Computed values

## OsK2CsO4 (No. 119), (100) facet, film thickness 6.4 Å
HSE06 hybrid DFT results
valence band maximum below the vacuum level: 3.52 eV

## Cu2NiCo (No. 166), (11-20) facet, film thickness 6.2 Å
HSE06 hybrid DFT results
remark: doubtful: the cells may be in different spin or electronic states, so their differences needn't come from the stated change
work function Φ: 4.23 eV

## IrFe3Si4 (No. 146)
r2SCAN meta-GGA results
mean density of states in a window of roughly ±0.4 eV centred on EF: 0.524 states/eV per atom
spin polarization near EF: -54.43 %
highest spin magnetic moment among all atomic sites: 1.187 Bohr magnetons

## ZnMn2C (No. 166), (11-20) facet, film thickness 4.2 Å
PET-OMat-S (machine-learned potential) results
specific surface energy: 2.03 J m-2

## ReTaSi (No. 189)
DFT-LDA results
mean density of states in a window of roughly ±0.2 eV centred on EF: 0.680 states/eV per atom

## PtKF6 (No. 166)
r2SCAN meta-GGA results
mean density of states in a window of roughly ±0.4 eV centred on EF: 0.901 states/eV per atom

## MoNa4N2O2 (No. 2)
PBEsol+DMFT results
maximum long-time d-shell magnetic moment in the paramagnetic phase: 0.047 Bohr magnetons
largest equal-time local magnetic moment of any d shell: 1.636 Bohr magnetons

## CuAg3 (No. 129), (001) facet, film thickness 15.3 Å
r²SCAN+SOC results
calculated band-gap energy: 0.00 eV

## LuNaS2 (No. 141)
r2SCAN meta-GGA results
calculated band-gap energy: 2.51 eV

## Al32WPd15 (No. 229)
DFT (PBEsol) results
remark: doubtful
mean density of states in a window of roughly ±0.4 eV centred on EF: 0.377 states/eV per atom

## NiHfSi (No. 166), (10-11) facet, film thickness 3.5 Å
r²SCAN+rVV10 results
work function Φ: 3.73 eV

## Ga6In2AsPSb6 (No. 44)
B3PW91 results
calculated band-gap energy: 0.89 eV

## PbLaO2Cl (No. 11), (001) facet, film thickness 15.8 Å
mTASK results
electron affinity χ: 0.46 eV

## Zr2NbBi (P4/mmm), (110) surface, 15.5 Å film
HSE06 hybrid DFT results
calculated band-gap energy: 0.00 eV

## Ca2Au9Sn (C2/m), Cd substituting for Au (6-fold site), 1 in 27
DFT (PBEsol) results
remark: doubtful: two programs disagree under PBEsol
substitution energy: 0.18 eV

## Ta5Nb2Ni6, (10-11) film, about 8 Å thick (on the ordered crystal's own axes), with V for the outermost Nb
DFT (PBEsol) results
mean density of states in a window of roughly ±0.2 eV centred on EF: 1.234 states/eV per atom

## Rh6CaAs4 (No. 187), bismuth substitutional on arsenic (Bi(As)) (9-fold site), 1-in-12 replacement
r2SCAN meta-GGA results
mean density of states in a window of roughly ±0.4 eV centred on EF: 0.465 states/eV per atom

## PdCuAl2 (P4/mmm)
AM05 results
mean density of states in a window of roughly ±0.4 eV centred on EF: 0.205 states/eV per atom

## Cs2Fe2I5Br (Cm)
SCAN+rVV10 results
net magnetic moment μ: 0.80 μB/atom

## Al2In4P3As3 (No. 146), neutral phosphorus-on-arsenic antisite (P(As)) (site 2 of 3), cell size N_atoms = 24
r²SCAN50 results
calculated width of the largest electronic gap close to EF: 3.707 eV
calculated gap between the highest occupied and lowest unoccupied levels: 3.707 eV

## HgMg2Se3 (No. 9)
DFT (PBEsol) results
formation energy: -0.87 eV/atom

## WCr (Imma), (001) surface, 12.8 Å film
BLYP results
remark: doubtful: it includes the strain energy of another functional's geometry
specific surface energy: 2.48 J m-2

## V3BaO8 (No. 11), ruthenium substitutional on vanadium (Ru(V)) (site 2 of 3), 1-in-12 replacement
r2SCAN meta-GGA results
mean dopant–neighbour distance over the 4 closest atoms: 1.900 angstrom
volumetric strain based on volume per atom: -1.226 %

## CdAl4Sb4S (Cm), P substituting for Sb (site 2 of 4), 1 in 12
HSE06 hybrid DFT results
unit-cell parameter a: 7.445 angstrom
b lattice parameter: 4.298 angstrom
cell length c: 17.62 angstrom
mean dopant–neighbour distance over the 4 closest atoms: 2.430 angstrom
volumetric strain based on volume per atom: -2.473 %

## Ti2Te3Se3 (No. 6)
r²SCAN+D3(BJ) results
mean interatomic distance between selenium and its 4 nearest neighbouring atoms: 2.740 angstrom
mean interatomic distance between tellurium and its 4 nearest neighbouring atoms: 2.833 angstrom

## HfTiS2Se2 (Pm), sheet, 1 layer
DFT (PBEsol) results
valence band maximum below the vacuum level: 5.58 eV

## double perovskite OsYBa2O6, hafnium substitutional on yttrium (Hf(Y)), 1-in-4 replacement
r2SCAN meta-GGA results
remark: not the ground state; doubtful
substitution energy: -0.04 eV

## GaTi3 (No. 221), (111) facet, film thickness 13.7 Å
SG4 results
work function Φ: 4.26 eV

## chalcopyrite SnZnP2 (No. 122), boron substitutional on tin (B(Sn)), 1-in-10 replacement
HSE06 hybrid DFT results
calculated width of the largest electronic gap close to EF: 1.832 eV
calculated gap between the highest occupied and lowest unoccupied levels: 0.000 eV
lab value: undoped SnZnP2 (I-42d): band gap 1.45 eV (298 K)

## Ta2CuO6 (No. 71), tin substitutional on tantalum (Sn(Ta)), 1-in-8 replacement
DFT (PBEsol) results
substitution energy: 5.60 eV

## ZnBa2NSb (No. 11)
MACE-MPA-0 (machine-learned potential) results
elastic Debye temperature θD: 203.0 K

## In2La3 (No. 71), (010) facet, film thickness 7.4 Å
r2SCAN meta-GGA results
avg. NN distance rNN: 3.085 angstrom
film thickness measured between the outermost atomic centers: 6.533 angstrom
minimum distance between any two atoms: 2.933 angstrom